First-principles data

1. AgCu₂(112̄0) slab (P3₁12, No. 151), thickness t = 8.4 Å: r2SCAN DOS within ~0.2 eV of E_F 0.272 states/eV per atom
2. ZnRhF₆ (R3̄, No. 148): PBEsol DOS within ~0.2 eV of E_F 0.825 states/eV per atom, near-E_F spin polarization -95.31 %, largest atomic spin magnetic moment 0.571 μ_B
3. TiVAl₂(110) slab (P4/mmm, No. 123), thickness t = 7.7 Å: HSE06 DOS within ~0.2 eV of E_F 0.451 states/eV per atom
4. Sc₂ZnAl(110) slab (P4/mmm, No. 123), thickness t = 9.3 Å: PBEsol DOS within ~0.2 eV of E_F 0.908 states/eV per atom
5. Ti₃PdNi₂(110) slab (P4/mmm, No. 123), thickness t = 7.9 Å: r2SCAN DOS within ~0.2 eV of E_F 1.107 states/eV per atom
6. MoSi2 (Pnma), (001) surface, 4.2 Å film: TASK DOS within ~0.2 eV of E_F 0.210 states/eV per atom
7. PdNiAuIn₂(112̄0) slab (P3m1, No. 156), thickness t = 6.5 Å: HSE06 DOS within ~0.2 eV of E_F 0.385 states/eV per atom
8. Ca₃Ir₄Sn₄(100) slab (I4̄3m, No. 217), thickness t = 8.0 Å: r2SCAN DOS within ~0.2 eV of E_F 0.689 states/eV per atom